Q: What does DFT (r2SCAN) give for rhombohedral yttrium scandate (YScO3) in #148?
A: The formation energy is -3.81 eV/atom.

Q: What does r2SCAN+U give for GdMoO4 in I41/amd?
A: The formation energy is -2.74 eV/atom.

Task: estimate the r2SCAN+U result for tetragonal NiCoRhO4 in #91.
Answer: formation energy -1.16 eV/atom

Task: estimate the r2SCAN+rVV10 result for rhombohedral CsGdS2 in #166.
Answer: formation energy -2.14 eV/atom

Task: estimate the DFT (r2SCAN) result for monoclinic Mg3WO6 in #14.
Answer: formation energy -2.72 eV/atom

Experimentally, CrSi (P213) has a formation enthalpy of -53.3 kJ/mol (298 K, Knudsen effusion mass spectrometry).
Q: What does DFT (r2SCAN) give for cubic chromium monosilicide (CrSi) in #198?
A: The formation energy is -0.17 eV/atom.

Task: estimate the DFT (r2SCAN) result for cubic EuPtSi in #198.
Answer: formation energy -1.14 eV/atom

Q: What does DFT (r2SCAN) give for rhombohedral PdIrF6 in #148?
A: The formation energy is -1.59 eV/atom.

Task: estimate the r2SCAN+rVV10 result for tetragonal In2TeS2 in #109.
Answer: formation energy -0.62 eV/atom

Task: estimate the r2SCAN+rVV10 result for tetragonal KAuSe2 in #127.
Answer: formation energy -0.68 eV/atom

Q: What does r2SCAN+U give for trigonal BiCoRuO6 in #149?
A: The formation energy is -1.19 eV/atom.

Q: What does r2SCAN+rVV10 give for Sr2MgSbAs in Cmc21?
A: The formation energy is -1.20 eV/atom.

Q: What does DFT (r2SCAN) give for trigonal GaSiO3 in #162?
A: The formation energy is -2.46 eV/atom.

Task: estimate the r2SCAN+rVV10 result for rhombohedral CsPt2Se3 in #166.
Answer: formation energy -0.76 eV/atom

Task: estimate the DFT (r2SCAN) result for hexagonal Zr2Fe12P7 in #174.
Answer: formation energy -0.56 eV/atom

Task: estimate the DFT (r2SCAN) result for tetragonal Hg2SnSiP4 in #82.
Answer: formation energy -0.06 eV/atom